DFT results

When a (100)-oriented surface of MoN₂Ti₃ (C2/m, no. 12) (4.2-Å-thick slab) is calculated with DFT-HSE06, the D(E) averaged from about 0.2 eV below to about 0.2 eV above E_F is 0.434 states/eV per atom. When CuMoO₄ (Cmcm, no. 63) is calculated with PET-OMat-S (machine-learned potential) (remark: without LO-TO splitting), the top zone-centre optical mode is 887 cm-1. When a (010)-oriented surface of FeNi₅ (Cmmm, no. 65) (10.4-Å-thick slab) is calculated with DFT-PBEsol, the vacuum work function is 4.89 eV. We ran PBEsol+DMFT on AsNi₁₁Si₄ (P4/mmm, no. 123) (intermediate pair configuration) and found that its maximum long-time d-shell magnetic moment in the paramagnetic phase is 0.096 Bohr magnetons and its largest instantaneous d-shell moment m_inst is 1.002 Bohr magnetons.